Simulation summary

Task: estimate the LDA result for rhombohedral RhIr3Sr2 [R-3m].
Answer: density of electronic states g(E) within roughly 0.4 eV on either side of the Fermi level 1.060 states/eV per atom

Task: estimate the N12 result for Nb-site Sb in cubic perovskite NbBaO3 [Pm-3m] (site fraction 1/7).
Answer: density of electronic states g(E) within roughly 0.4 eV on either side of the Fermi level 0.230 states/eV per atom

Q: What does r2SCAN+rVV10 give for Sb-site Si in tetragonal Zn3Rh4Sb [I4/mmm] (site fraction 1/4)?
A: The density of electronic states g(E) within roughly 0.4 eV on either side of the Fermi level is 0.246 states/eV per atom.

Task: estimate the GGA-PBEsol result for a neutral Ni vacancy in tetragonal AlNiPd4P [P4/mmm] (periodic cell with 28 atoms).
Answer: density of electronic states g(E) within roughly 0.4 eV on either side of the Fermi level 0.271 states/eV per atom

Q: What does rVV10 give for Ta-site Cd (site 3 of 3) in 4H(a)-TaSe2 (site fraction 1/12)?
A: The density of electronic states g(E) within roughly 0.4 eV on either side of the Fermi level is 0.632 states/eV per atom.

Task: estimate the r²SCAN result for a neutral Pt vacancy (site 2 of 5) in tetragonal In3Pt12Mo [P4/mmm] (periodic cell with 32 atoms).
Answer: density of electronic states g(E) within roughly 0.4 eV on either side of the Fermi level 0.602 states/eV per atom

Q: What does r2SCAN+rVV10 give for a neutral Se-on-Te antisite defect (site 7 of 7) in rhombohedral V3WSeTe7 [R3m] (periodic cell with 36 atoms)?
A: The density of electronic states g(E) within roughly 0.4 eV on either side of the Fermi level is 0.277 states/eV per atom, the spin polarization P close to the Fermi level is 34.88 %, the net μ_spin per cell is 9.026 Bohr magnetons and the highest spin magnetic moment among all atomic sites is 1.250 Bohr magnetons.

Q: What does r2SCAN+D3(BJ) give for a neutral Nb-on-Ti antisite defect (next to 6 Nb and 8 Ti) in tetragonal NbTi [I4/mmm] (periodic cell with 32 atoms)?
A: The density of electronic states g(E) within roughly 0.4 eV on either side of the Fermi level is 1.531 states/eV per atom.

Task: estimate the HSE result for Ga-site Cd in tetragonal Ga2Ru2LaB [P4/mmm] (site fraction 1/8).
Answer: density of electronic states g(E) within roughly 0.4 eV on either side of the Fermi level 0.272 states/eV per atom

Q: What does rMS-RPBEl give for a neutral Ru-on-Zr antisite defect (11-fold site) in monoclinic RuZrSi [Cc] (periodic cell with 36 atoms) (remark: doubtful: the average over energy may be far from the value at the Fermi level itself, and can even change the other way)?
A: The density of electronic states g(E) within roughly 0.4 eV on either side of the Fermi level is 0.429 states/eV per atom.

Task: estimate the GGA-PBEsol result for Br-site Se in monoclinic ThPo2Br2 [C2/m] (site fraction 1/12).
Answer: density of electronic states g(E) within roughly 0.4 eV on either side of the Fermi level 0.200 states/eV per atom

Q: What does r2SCAN+SOC give for Ti-site Nb in tetragonal Pt6TiMg [P4/mmm] (site fraction 1/4)?
A: The density of electronic states g(E) within roughly 0.4 eV on either side of the Fermi level is 0.542 states/eV per atom.

Task: estimate the GGA-PBEsol result for orthorhombic SnGa2Ti5 [Fmmm].
Answer: density of electronic states g(E) within roughly 0.4 eV on either side of the Fermi level 1.240 states/eV per atom

Q: What does HSE give for monoclinic CoAlMn2C4 [C2]?
A: The density of electronic states g(E) within roughly 0.4 eV on either side of the Fermi level is 0.176 states/eV per atom, the spin polarization P close to the Fermi level is 92.71 % and the highest spin magnetic moment among all atomic sites is 2.806 Bohr magnetons.

Q: What does HSE give for a neutral C vacancy (next to 1 Mo and 3 Si) in tetragonal MoSi7C8 [I-4m2] (periodic cell with 32 atoms)?
A: The density of electronic states g(E) within roughly 0.4 eV on either side of the Fermi level is 0.076 states/eV per atom, the spin polarization P close to the Fermi level is 50.69 %, the net μ_spin per cell is 3.172 Bohr magnetons and the highest spin magnetic moment among all atomic sites is 1.070 Bohr magnetons.

Q: What does r²SCAN give for tetragonal InAg4 [I4/m]?
A: The density of electronic states g(E) within roughly 0.4 eV on either side of the Fermi level is 0.268 states/eV per atom.